compound; space group; case; theory; remark; shortest center-to-vertex distance in the W coordination polyhedron [Å]; maximum first-shell bond length around tungsten [Å]
tetragonal Fr2WOCl5; I4mm, No. 107; +3% (001) biaxial strain, out-of-plane dimension fixed; DFT-r2SCAN; doubtful: two programs disagree under PBEsol; 1.702; 1.702
orthorhombic WO2Cl2; Pmc21, No. 26; -; r2SCAN+rVV10; doubtful; 1.753; 1.769